hexagonal Ag2 In1 (P63/mmc) by DFT (PBE) → cell volume per atom 19.8 Å3/atom